First-principles data

formula & symmetry & method & remark & formation energy [eV per atom] & experimental value \\
\hline
rhombohedral zinc tin nitride & R3m, no. 160 & LDA & doubtful: it includes the strain energy of another functional's geometry & -0.12 & - \\
VNbSe2S2 & P3m1 & rev-vdW-DF2 & - & -0.94 & - \\
cubic ordered InSb$_{0.75}$P$_{0.25}$ & P$\bar{4}$3m, no. 215 & PBE & - & -0.12 & - \\
LiBiGe2O6 & P4/mmm & SevenNet-0 (machine-learned potential) & - & -1.47 & - \\
rhombohedral NiCuCd$_3$P$_{10}$ & R3m, no. 160 & PBE & - & -0.12 & - \\
Li2HgSn & F-43m & PET-MAD-S 1.6 (machine-learned potential) & - & -0.35 & - \\
LaYAl2O6 & I-42m & WC & doubtful: it includes the strain energy of another functional's geometry & -3.38 & - \\
rhombohedral barium titanate & - & r²SCAN & - & -3.41 & BaTiO3 (P4mm): formation enthalpy = -394.8 kcal/mol, or -3.424 eV/atom \\
cubic Mn$_4$P & Pm$\bar{3}$m, no. 221 & PET-OMat-S (machine-learned potential) & not the ground state & 0.36 & - \\
rhombohedral NiAgAl$_2$ & R$\bar{3}$m, no. 166 & WC & - & -0.24 & - \\
cubic chromium ditelluride & Pa$\bar{3}$, no. 205 & SevenNet-0 (machine-learned potential) & doubtful: it includes the strain energy of another functional's geometry & -0.20 & - \\
Au6GaAlCl12 & R-3m & PBEsol & - & -0.21 & - \\
monoclinic ordered W$_{0.25}$Mo$_{0.75}$S$_{0.75}$Te$_{1.25}$ & Cm, no. 8 & SCAN & doubtful: it includes the strain energy of another functional's geometry & -0.45 & - \\
LiZn3SbO6 & R-3c & MACE-MPA-0 (machine-learned potential) & - & -1.54 & - \\
TiMoS5 & Pm & PBE & - & -0.45 & - \\
beta-Ge3N4 & P63/m & PBE+D3(BJ) & doubtful: it includes the strain energy of another functional's geometry & -0.16 & Ge3N4 (phase not stated): formation enthalpy = -0.0935 eV/atom (298 K) \\